* Pt2I3Cl (space group P21/c), (100) surface: the study of adsorption in HSE06 (starting from r2SCAN+rVV10's structures) CO adsorption energy (HSE06) -0.15 eV